r²SCAN run on Hf1 O4 Zr1 [Pc], C–La complex (C_O–La_Hf), polar orthorhombic phase, alternating Hf/Zr (001) layers, charge state +1, O site coordinated by 2 Hf (2.12–2.24 Å) and 2 Zr (2.15–2.26 Å) (remark: such values missed their lab check) finished: initial-state O 1s binding-energy shift from the perfect crystal (one atom 2.4 Å from the defect's centre) = -0.11 eV, initial-state O 1s binding-energy shift from the perfect crystal (one atom 2.5 Å from the defect's centre, the lower in value of 2 sorts there) = 0.19 eV, initial-state O 1s binding-energy shift from the perfect crystal (one atom 2.5 Å from the defect's centre, the higher in value of 2 sorts there) = 1.76 eV, initial-state O 1s binding-energy shift from the perfect crystal (one atom 2.6 Å from the defect's centre) = -0.08 eV, initial-state O 1s binding-energy shift from the perfect crystal (one atom 2.7 Å from the defect's centre, the lower in value of 2 sorts there) = 0.41 eV, initial-state O 1s binding-energy shift from the perfect crystal (one atom 2.7 Å from the defect's centre, the higher in value of 2 sorts there) = 1.77 eV
r²SCAN run on zircon (ZrSiO4), La–H complex (La_Zr–H_i), in the q = 0 charge state (remark: such values missed their lab check) finished: initial-state O 1s binding-energy shift from the perfect crystal (one atom 1.3 Å from the defect's centre) = 1.77 eV, initial-state O 1s binding-energy shift from the perfect crystal (one atom 1.9 Å from the defect's centre) = -0.41 eV, initial-state O 1s binding-energy shift from the perfect crystal (one atom 2.3 Å from the defect's centre, the lower in value of 2 sorts there) = -0.35 eV, initial-state O 1s binding-energy shift from the perfect crystal (one atom 2.3 Å from the defect's centre, the higher in value of 2 sorts there) = -0.05 eV, initial-state O 1s binding-energy shift from the perfect crystal (one atom 3.0 Å from the defect's centre, the lower in value of 2 sorts there) = 0.13 eV, initial-state O 1s binding-energy shift from the perfect crystal (one atom 3.0 Å from the defect's centre, the higher in value of 2 sorts there) = 0.34 eV